First-principles data

Nb6AgPd3 [Amm2] | r²SCAN | elastic Debye temperature θD 325.9 K
Rb3NbO4 [I-42m] | PBEsol | elastic Debye temperature θD 183.6 K
CrMoC2 [P-6m2] | HSEsol | elastic Debye temperature θD 934.9 K
Ca3SeO6 [R-3] | PBEsol | elastic Debye temperature θD 544.5 K